DFT results

crystal & symmetry & system & experiment & functional & remark & conduction-band effective mass [m_0] \\
\hline
Ge3N8Si2Sn & Pm, monoclinic & -1.6% uniaxial strain along [010] & - & PBEsol & - & 0.32 \\
cinnabar (HgS) & P3221 & -2% biaxial strain in the (0001) plane & unstrained HgS (sphalerite, F-43m): electron mass = 0.045 m_e & LDA & - & 0.70 \\
LiF (lithium fluoride) & Fm-3m, cubic & +1.6% uniaxial strain along [001], other dimensions held & - & WC & - & 0.88 \\
O5Sb2Si & Cmc21, orthorhombic & - & - & mBJ & - & 0.47 \\
BiSb5Se3Te6 & - & two-dimensional (2D) nanosheet, -1.5% uniaxial strain along a shortest lattice vector & - & revPBE+D3(BJ) & - & 0.11 \\
O6Pb2SnZr & P4/mmm, tetragonal & at 4 GPa & - & LDA & - & 0.26 \\
AlCu2GaO4 & P2/m, monoclinic & - & - & PBE+D3 & - & 0.53 \\
M'-lutetium orthotantalate & P2/c, monoclinic & +2% uniaxial strain along [010], other dimensions held & - & PBE & - & 2.00 \\
CaNiSi2O6 & C2/c & - & - & PBEsol & - & 3.15 \\
Cd2SSe & P-4m2, tetragonal & - & - & PBE+D3(BJ) & - & 0.09 \\
Sn3N4 (tritin tetranitride) & I-43d, cubic & - & - & rev-vdW-DF2 & - & 0.21 \\
Hf2O8TiZr & Pmm2, orthorhombic & - & - & LDA & doubtful & 2.04 \\
MoW3S8 & Imm2 & +1.6% biaxial strain in the (001) plane, other dimensions held & - & optB88-vdW & doubtful & 0.58 \\
Ge3N8Si3 & R3, rhombohedral & +4.5% shear strain between [0001] and [11-20] & - & RPBE & - & 0.36 \\
NaScF4 (sodium tetrafluoroscandate) & P-6, hexagonal & -1% biaxial strain in the (11-20) plane & - & LDA & doubtful & 6.65 \\
GaAlS3 & Cc & +1.5% biaxial strain in the (001) plane, other dimensions held & - & GLLB-SC & - & 0.41 \\
wolframite-type ScNbO4 & P2/c & +2% biaxial strain in the (001) plane, other dimensions held & - & r²SCAN & - & 1.68 \\
GeN4Si2 & P21/m, monoclinic & +2% uniaxial strain along [010] & - & PBE & doubtful & 0.46 \\
BiCK2O7P & P21/m, monoclinic & +4.5% uniaxial strain along [100], other dimensions held & - & PBEsol & - & 1.13 \\
smithsonite (zinc(II) carbonate) & - & - & - & PBEsol & - & 0.67 \\
Zr3GeO8 & Pmmm & - & - & PBEsol & - & 0.36 \\
AlCuF12Pt2 & P-1, triclinic & - & - & optB88-vdW & doubtful & 2.63 \\
Ge9Si & Imm2, orthorhombic & - & - & r²SCAN & doubtful & 0.13 \\
SSe2Zn3 & P3m1, trigonal & -0.5% uniaxial strain along [1-100] & - & GLLB-SC & - & 0.15 \\